Simulation summary

| compound | case | functional | remark | product-complex free energy at 25 °C, referenced to the free reactants [kJ/mol] |
|---|---|---|---|---|
| reaction of Si(OSiH$_{3}$)$_{2}$F–OSiH$_{3}$ (model compound for SiO$_{2}$) with H$_{3}$PO$_{4}$ and the H$_{3}$O⁺ ion that cleaves the Si–O linkage in water | associative reaction path, 1 M etchant as a preformed complex, 3 added explicit waters | PBE0-D3(BJ)/SMD//B3LYP-D4 | this method missed its lab check | 38.7 |